DFT results

With PBE, we obtain for CsAuZrN2 (space group P-4m2) a DOS within ~0.4 eV of EF of 0.081 states/eV per atom.